First-principles data

Q: What does r²SCAN+rVV10 give for PuY3Na4Se8 in R-3m, no. 166?
A: The avg. Bader vol. (Na) is 9.5 Å³, the avg. Bader vol. (Y) is 15.1 Å³, the avg. Bader vol. (Pu) is 21.1 Å³ and the avg. Bader vol. (Se) is 37.8 Å³.

Q: What does r2SCAN give for PtY2LiO6 in P2_1/c, no. 14?
A: The enthalpy of formation is -2.49 eV/atom.